DFT results

Calculations on Pd$_4$Ho$_3$Ge$_4$ [Immm, #71] with DFT-r2SCAN yield a density of 9.94 g/cm³, a formation energy with respect to competing phases of -8 meV atom⁻¹ and a DOS at the Fermi level of 0.58 per eV per atom. Calculations on NbBaO$_2$N [Pmc2$_1$, #26] with r2SCAN+rVV10 yield a net magnetization of 0.00 μB/atom. With DFT-r2SCAN, we obtain for HfTi3B4C2 [P63/mmc] (no spin) a formation energy from the elements of -1.03 eV/atom. With DFT-HSE06, we obtain for potassium nickel trichloride [Pm-3m, #221] a calculated direct band gap of 3.54 eV. With DFT-PBE, we obtain for FeThSi [I4$_1$md, #109] an energy gain of the most stable altermagnetic configuration over the lowest non-altermagnetic one of 13.9 meV per magnetic atom, an average altermagnetic spin splitting of 0.091 eV, a maximal altermagnetic spin-splitting energy of 0.41 eV and a maximum spin polarization of the current over all directions of 21 %. Calculations on Al$_2$OsRu [Fm-3m, #225] with DFT-r2SCAN yield a calculated electronic band gap of 0.00 eV. Calculations on HgBaO$_2$ [P-31m, #162] with r2SCANh yield a calculated electronic band gap of 3.31 eV. Calculations on C15 ZrCo2 [Fd-3m] (double counting: fixed, kelvin: 600) with PBEsol+DMFT at 600 K with a fixed double counting, paramagnetic yield a DMFT spectral gap in the paramagnetic state of 0.0 eV, a DMFT quasiparticle mass enhancement m*/m$_b$ of 1.4, a Sommerfeld coefficient γ per formula unit from DMFT of 14.5 mJ/(mol K²), a largest long-lived local moment along one axis in paramagnetic DMFT of 0.3 μ_B and a largest equal-time local moment along one axis in DMFT of 1.50 μ_B. Calculations on LaCaH$_5$ [P3m1, #156] with r2SCANh yield a net magnetization of 0.00 μB/atom. Calculations on MoTlBr$_4$ [C2, #5] with rev-vdW-DF2 yield a density of 5.81 g/cm³ and a formation energy with respect to competing phases of 46 meV atom⁻¹. With PET-OMAD, quasi-harmonic to first order (on a structure that the potential relaxed and DFT didn't), we obtain for Ga$_2$Zn$_3$K$_4$Sb$_3$ [P-6m2, #187] an average linear thermal expansion coefficient at 300 K (machine-learning potential) of 27.3 10⁻⁶/K, an average Grüneisen parameter at 300 K from a machine-learning potential of 1.36, an axial thermal expansivity along a at T = 300 K using a machine-learned force field of 7.7 10⁻⁶/K, an α$_b$ (300 K, MLIP) of 7.7 10⁻⁶/K and a linear thermal expansion coefficient α$_c$ at 300 K calculated with a machine learning interatomic potential of 66.6 10⁻⁶/K. Calculations on Sn$_3$TlSrCs$_3$ [C2/m, #12] with DFT-r2SCAN yield a formation energy from the elements of -0.42 eV/atom. Calculations on LaBiNi2O6 [C2/m] with r2SCAN+rVV10 yield an atomic volume of 13.9 Å³/atom. Calculations on Zn3MnSe4 [P-43m] with r2SCAN+rVV10 yield a density of 5.10 g/cm³, a formation energy with respect to competing phases of 20 meV atom⁻¹ and a cohesion energy of 3.25 eV/atom. Calculations on Fr₂BeVF₆ [Pmc2₁, No. 26] with r2SCAN+U yield an energy advantage of parallel spin alignment over the best alternative arrangement of -220.9 meV per magnetic atom. Calculations on IrLi$_4$O$_5$ [I4/m, #87] with DFT-r2SCAN yield a formation energy from the elements of -1.64 eV/atom. Calculations on NbZrI$_4$Br [P-1, #2] with r2SCAN+D4 yield a net magnetization of 0.00 μB/atom. With DFT-r2SCAN, we obtain for Mo$_2$MnN$_3$ [P4/mmm, #123] a density of 7.36 g/cm³, a cohesion energy of 5.06 eV/atom and a DOS at the Fermi level of 0.364 per eV per atom. With DFT-r2SCAN, we obtain for BiNiO3 [R3c] a formation energy from the elements of -1.15 eV/atom. Calculations on SnInAgSe$_4$ [I-4, #82] with r2SCAN+rVV10 yield a net magnetization of 0.00 μB/atom. With DFT-HSE06, we obtain for LuCsS$_2$ [P6$_3$/mmc, #194] a calculated direct band gap of 3.88 eV. Calculations on zinc-blende LiI [F-43m] with DFT-HSE06 yield a calculated direct band gap of 5.47 eV. Experiment gives LiI (NaCl structure, Fm-3m) a band gap of 6.1 eV. Calculations on VNbLaSrO$_6$ [Pc, #7] with DFT-r2SCAN yield a density of 6.11 g/cm³, a formation energy with respect to competing phases of -8 meV atom⁻¹ and a cohesion energy of 6.60 eV/atom. With DFT-r2SCAN, we obtain for Sc2W3Ir3 [P4/mmm] a B$_0$ of 221 GPa. Calculations on MoCaKF$_5$ [Pmmm, #47] with r2SCAN+U yield a net magnetization of 0.00 μB/atom. With r2SCAN+rVV10, we obtain for TaInS$_2$ [P-6m2, #187] a density of 7.29 g/cm³, a cohesion energy of 5.31 eV/atom and a DOS at the Fermi level of 0.331 per eV per atom. Calculations on RuRbOF$_4$ [P2$_1$/m, #11] with r2SCAN+rVV10 yield a shear modulus G of 16 GPa and an elastic modulus (E) of 40 GPa. Calculations on Rb3Rh [Fm-3m] with r2SCANh yield a calculated electronic band gap of 0.64 eV. With DFT-r2SCAN, we obtain for RuLi$_2$SbO$_6$ [R-3, #148] a density of 5.04 g/cm³, a formation energy with respect to competing phases of 23 meV atom⁻¹ and a cohesion energy of 4.52 eV/atom. Calculations on calcium thioaluminate [I-4, #82] with DFT-r2SCAN yield a net magnetization of 0.00 μB/atom. Calculations on Ta5OsSi2 [I4/mcm] with DFT-PBE yield a net magnetization of 0.00 μB/atom. With DFT-r2SCAN, we obtain for WNbKO$_6$ [P2, #3] a calculated direct band gap of 2.50 eV.